Calculated properties

r2SCAN+U predicts that MgUF5 (C2/c) has a b-axis electron effective mass of 0.54 mₑ, an electron effective mass along [001] of 0.55 mₑ and an electron effective mass m* parallel to the reciprocal axis a* of 0.57 mₑ.

DFT (r2SCAN) gives TiTa2Ir9 (P4/mmm) a maximum ρλ over the transport axes of 14.1 ×10⁻¹⁶ Ω m².